DFT results

Compound	Space group	Case	Method	Energy relative to the unstrained structure [meV/atom]	Mean in-plane normal stress in the tension-positive convention [GPa]
AuIn4	Ccce	-1.5% biaxial strain in the (001) plane	MACE-MPA-0 (machine-learned potential)	1.645	-0.687